With r²SCAN, we obtain for RbCO2F (P2_1/c) a volume of 17.5 Å³/atom.